DFT results

Calculations on the reaction MoF6 → MoF5* + F* at a full inhibitor layer of butanal (bound by butanal → C4H7O* + ½ H2; 5.9 per nm²), less one molecule per cell, on clean (110) facet of Mo (1.54 nm² cell) with r²SCAN+rVV10 (remark: other bonds change too; the inhibitors move aside, over an unknown barrier) yield a transition-state Mo-F distance of the reacting pairs, shorter of the two of 2.11 Å, a longer active Mo-F distance in the transition state of 2.75 Å and a transition-state Mo–Mo separation at the reaction centre of 3.27 Å.